Simulation summary

- Cd2SSe (space group I-42d): LDA cell volume per atom 25.3 Å³ per atom
- kesterite Cu$_{2}$ZnSnS$_{4}$, C$_{\mathrm{S}}$ defect, site fraction 1/16: PBEsol (remark: doubtful) net spin magnetic moment per cell 0.146 μ_B, highest spin moment of any atom 0.036 μ_B
- rock-salt ZrN (space group Fm-3m), C substituting for N, 1 in 16: LDA (remark: doubtful: it includes the strain energy of another functional's geometry) substitution energy 2.58 eV
- Ca$_{4}$PdIn(010) surface (space group C2/c), d$_{slab}$ = 13.8 Å: HSE06 (remark: doubtful: it includes the strain energy of another functional's geometry) γ$_{surf}$ 0.51 J/m²
- HfO$_{2}$(100) surface (space group Pbcn), d$_{slab}$ = 9.8 Å: HSE06 average nearest-neighbor distance ⟨d$_{NN}$⟩ 1.996 angstrom, film thickness measured between the outermost atomic centers 9.463 angstrom, minimum nearest-neighbour distance 1.913 angstrom
- Mg4Pt2Ga3 (space group C2/m): HSE06 theoretical band gap 0.00 eV
- InGa3P3As (space group Pm): GFN1-xTB (tight binding) θ$_{D}$ from the mean sound velocity 323.2 K
- Ta2PdS6 (space group C2/m), Te substituting for S (site 2 of 3), 1 in 18: LDA D(E) averaged from about 0.4 eV below to about 0.4 eV above E$_{F}$ 0.168 states/eV per atom
- AuCoS$_{2}$(11-20) surface (space group P6$_{3}$/mmc), d$_{slab}$ = 6.6 Å: HSE06 theoretical band gap 1.03 eV
- PtPdNi$_{4}$ (space group F-43m), neutral H$_{\mathrm{i}}$ defect, supercell of 24 atoms: PBEsol D(E) averaged from about 0.4 eV below to about 0.4 eV above E$_{F}$ 1.603 states/eV per atom, DOS spin polarization near E$_{F}$ -49.69 %, net spin magnetic moment per cell 11.27 μ_B, highest spin moment of any atom 0.672 μ_B
- KAlS$_{2}$(001) surface (space group C2/c), d$_{slab}$ = 7.6 Å: PBEsol γ$_{surf}$ 0.58 J/m²
- ZnInPS (space group R3m), Ga$_{\mathrm{Zn}}$ defect, site fraction 1/7: HSE06 (remark: doubtful: it includes the strain energy of another functional's geometry) substitution energy 1.39 eV
- BiSb$_{2}$GaSe$_{6}$ (space group Cm), isolated sheet, layer count 1: BEEF-vdW (remark: doubtful) conduction band minimum below the vacuum level 5.19 eV
- WTiSi$_{2}$ (space group Pmn2$_{1}$): r2SCAN formation energy per atom -0.38 eV per atom
- U$_{3}$Pd$_{3}$Sb$_{4}$ (space group I-43d): HISS theoretical largest spacing between adjacent energy levels near the Fermi level 1.173 eV, theoretical E$_{LUMO}$ − E$_{HOMO}$ 1.173 eV, highest spin moment of any atom 1.970 μ_B
- V2MoCr (space group P4/mmm), neutral V-on-Mo antisite, 32-atom cell, from the pure elements: HSE06 (remark: doubtful: it includes the strain energy of another functional's geometry) defect formation enthalpy ΔH$_{f}$ 0.20 eV
- Ga$_{3}$Al$_{5}$As$_{8}$ (space group Cm): r2SCAN a 13.90 angstrom, b 8.026 angstrom, unit cell dimension c 6.950 angstrom
- V$_{5}$P$_{3}$ (space group P6$_{3}$/mcm), neutral vanadium interstitial, supercell size: 32 atoms, chemical potential limit: P-rich: PBEsol defect formation enthalpy ΔH$_{f}$ 3.62 eV
- Mg$_{4}$Ir$_{2}$GeSi (space group P-6m2), Ga$_{\mathrm{Ge}}$ defect, site fraction 1/4: r2SCAN+SOC D(E) averaged from about 0.4 eV below to about 0.4 eV above E$_{F}$ 0.303 states/eV per atom
- Hf$_{2}$CoN$_{2}$(001) surface (space group I4/mmm), d$_{slab}$ = 11.6 Å: PBEsol+DMFT theoretical band gap 0.00 eV
- AlB$_{2}$ (space group P6/mmm), Sn$_{\mathrm{Al}}$ defect, site fraction 1/8: OFR2 substitution energy 3.34 eV
- Sr2AuAl7 (space group P4mm), neutral Sr interstitial, 40-atom cell, from the pure elements: PBEsol defect formation enthalpy ΔH$_{f}$ 3.37 eV
- Ca$_{2}$MnBr$_{6}$ (space group C2/m), isolated sheet, 2-layer slab: SCAN conduction band minimum below the vacuum level 3.78 eV
- HfSnS4 (space group Pmc21), sheet, 2 layers: PET-OMAD-S+D3(BJ) (machine-learned potential) cleaving energy 0.56 J/m²
- Co2Pt2Ni3 (space group R-3m), (11-20) surface, 6.5 Å film: PET-OMat-S (machine-learned potential) γ$_{surf}$ 2.23 J/m²
- Ge3AsP2 (space group C2/m): rVV10 (remark: without LO-TO splitting) ω$_{max}$(Γ) 344 1/cm
- SnGe$_{11}$ (space group C222), neutral V$_{\mathrm{Ge}}$ defect (site 1 of 5), supercell of 24 atoms: HSE06 D(E) averaged from about 0.4 eV below to about 0.4 eV above E$_{F}$ 0.143 states/eV per atom
- Ti4InSnC2 (space group P-6m2): SG4 (remark: doubtful: it includes the strain energy of another functional's geometry) formation energy per atom -0.80 eV per atom
- V$_{5}$S$_{8}$ (space group C2/m), Ni$_{\mathrm{V}}$ defect (site 1 of 3), site fraction 1/10: PET-OMat-S (machine-learned potential) substitution energy 1.54 eV
- Al4P2AsSb (space group I-4), neutral P vacancy (site 1 of 2), 40-atom cell: r2SCAN average outward movement of the atoms coordinating the defect site -0.190 angstrom, max. displacement of host atoms 0.381 angstrom
- Ni$_{4}$AuIn (space group F-43m): HSE06 (remark: not the ground state; doubtful) D(E) averaged from about 0.4 eV below to about 0.4 eV above E$_{F}$ 0.633 states/eV per atom
- Ba2Zn6In (space group P-3m1): SevenNet-l3i5 (machine-learned potential) formation energy per atom -0.21 eV per atom